Calculated properties

- Cs4Al2S5 [P-1]: r2SCAN+rVV10 shifted to the HSE06 gap onset of direct absorption at 1 per μm 4.27 eV, calculated onset above band gap 0.17 eV, onset of direct absorption at 10 per μm 4.93 eV, direct absorption at 589 nm 0.00 per μm, efficiency of an ideal solar cell 0.5 μm thick by direct absorption 0.0 %
- PdNa4GeO6 [C2]: r2SCAN shifted to the HSE06 gap onset of direct absorption at 1 per μm 3.41 eV, calculated onset above band gap 0.09 eV, onset of direct absorption at 10 per μm 3.58 eV, direct absorption at 589 nm 0.00 per μm, efficiency of an ideal solar cell 0.5 μm thick by direct absorption 1.6 %
- UHgBr6 [P-1]: r2SCAN+U shifted to the HSE06 gap onset of direct absorption at 1 per μm 2.89 eV, calculated onset above band gap 0.08 eV, onset of direct absorption at 10 per μm 3.20 eV, direct absorption at 589 nm 0.00 per μm, efficiency of an ideal solar cell 0.5 μm thick by direct absorption 5.2 %
- FeCa2O3Br [P4/nmm]: r2SCAN+U+rVV10 shifted to the HSE06 gap onset of direct absorption at 1 per μm 4.01 eV, calculated onset above band gap 0.13 eV, onset of direct absorption at 10 per μm 4.15 eV, direct absorption at 589 nm 0.00 per μm, efficiency of an ideal solar cell 0.5 μm thick by direct absorption 0.0 %